Crystal	Case	Method	Remark	Thermochemical threshold Eth(0 K) [eV]
the gas-phase ion-pair formation e⁻ + Ru(C6H6)2 → Ru(C6H6)⁻ + C6H6⁺ + e⁻	-	PBE0-D3(BJ)//ωB97X-D3(BJ)	not checked against measurements	10.51
gas-phase dissociative ionization e⁻ + Rh(C4H6) → Rh⁺ + 1,3-C4H6 + 2 e⁻	ligand: butadiene	ωB97M-V//ωB97X-D3(BJ)	not checked against measurements; unsure, as CCSD(T) disagrees; an atom's spin-orbit lowering may be too small	9.20
gas-phase ion-pair dissociation e⁻ + BH₂Br → BHBr⁺ + H⁻ + e⁻	-	CCSD(T)//ωB97X-D3(BJ)	not checked against measurements	11.14
dissociative attachment process e + TiCl₃(NC₄H₈) → Cl⁻ + TiCl₂(NC₄H₈) in the gas phase	ligand: pyrrolidino	B2GP-PLYP-D3(BJ)//ωB97X-D3(BJ)	not checked against measurements	0.88
dissociative attachment process e + MoH₂F → F⁻ + MoH₂ in the gas phase	-	ωB97M-V//ωB97X-D3(BJ)	not checked against measurements	1.90
dissociative attachment process e + IF₄ → F⁻ + IF₃ in the gas phase	-	B2GP-PLYP-D3(BJ)//ωB97X-D3(BJ)	not checked against measurements	-1.53
gas-phase ion-pair formation e⁻ + ZrCl3(StBu) → ZrCl2(StBu)⁺ + Cl⁻ + e⁻	-	ωB97M-V//ωB97X-D3(BJ)	not checked against measurements	7.99
gas-phase dissociative ionization e⁻ + Cu(CNMe) → Cu⁺ + CNMe + 2 e⁻	CNMe: methyl isocyanide	ωB97M-V//ωB97X-D3(BJ)	not checked against measurements	8.35
the gas-phase dissociative ionization e⁻ + BaH → Ba⁺ + H + 2 e⁻	-	CCSD(T)//ωB97X-D3(BJ)	not checked against measurements	7.15
gas-phase dissociative ionization e⁻ + MoCp(CO)2(NO) → MoCp(CO)2 + NO⁺ + 2 e⁻	-	PBE0-D3(BJ)//ωB97X-D3(BJ)	not checked against measurements	13.02
the gas-phase ion-pair formation e⁻ + LaCl3(AsH3) → LaCl2(AsH3)⁺ + Cl⁻ + e⁻	-	CCSD(T)//ωB97X-D3(BJ)	not checked against measurements	7.26
gas-phase dissociative electron attachment e⁻ + SiH(OMe)3 → Si(OMe)3⁻ + H	-	PBE0-D3(BJ)//ωB97X-D3(BJ)	not checked against measurements	2.61